a free-standing (011) film of 3 cation layers cut from polar orthorhombic (Pmn21) HfO2 (indexed on a 3.4 × 5.1 × 3.8 Å cell, bare, faces named by its polarization as cut) was studied in HSE06 on r²SCAN+rVV10 geometries (remark: not checked against measurements), where its E(parent bulk) − E(monoclinic P21/c bulk) equals 135.6 meV per cation.

Within r²SCAN on r²SCAN+rVV10 geometries, a free-standing ZrO2 slab (parent phase: tetragonal P42/nmc, orientation: (110), cation layers: 6) (indexed to lattice parameters 3.6, 3.6 and 5.2 Å, both faces N-substituted, each with 1 × (2 N for 3 O) per 26 Å² cell) (remark: not checked against measurements) is found to have an E(parent bulk) − E(monoclinic P21/c bulk) of 79.8 meV per cation.

Within LDA on r²SCAN+rVV10 geometries, a free-standing (010) film of 2 cation layers cut from polar orthorhombic (Pca21) Hf0.5Zr0.5O2 (polar axis c, Hf and Zr in alternate planes, bare) (remark: not checked against measurements) is found to have an E(parent bulk) − E(monoclinic P21/c bulk) of 43.3 meV per cation.